Simulation summary

## Mo-Ru-Ni compound Mo₂Ru₃Ni (P3m1)
PET-OMat-S (machine-learned potential) results
stiffness matrix element C44: 106.8 GPa
ν_VRH: 0.324
longitudinal wave velocity of the polycrystalline aggregate: 5.913 km/s
speed of sound (shear waves, polycrystal): 3.017 km/s
Debye temperature (elastic): 417.4 K